zirconium germanate (ZrGeO₄) (space group Pmn2₁, no. 31) was studied in GGA-PBE, where its formation energy equals -2.45 eV per atom.

Within GGA-PBE, ZnMnSe2 (space group R3m) (on the lattice of CdMnSe2) (remark: doubtful: the gap is so narrow that the bands may be crossed or inverted) is found to have a calculated band gap of 0.06 eV.

AlBN₂ (space group P-4m2, no. 115) was studied in r²SCAN0, where its calculated smallest direct gap equals 5.501 eV.

Within r²SCAN, Ba3SrTa2O9 (space group P-3m1) (+1.6% biaxial strain in the (11-20) plane, other dimensions held) (remark: doubtful) is found to have a hole mass (harmonic mean over directions) of 1.905 m_e.